DFT-r2SCAN run on Sc3Ge4 (Cmcm) finished: net spin moment = 0.00 μB/atom